Simulation summary

At the r²SCAN-D4//PBE0-D3(BJ) level, the gas-phase reaction AlCl2(dmp) → AlCl2 + dmp (dmp: 3-dimethylaminopropyl) (remark: not checked against measurements) shows a bond dissociation enthalpy at 298 K of 434.9 kJ/mol.
At the r²SCAN-D4//PBE0-D3(BJ) level, the gas-phase reaction ReO3Me → ReO2Me + O (remark: not checked against measurements; a ground state's spin is unsure) shows a bond dissociation enthalpy at 298 K of 671.1 kJ/mol.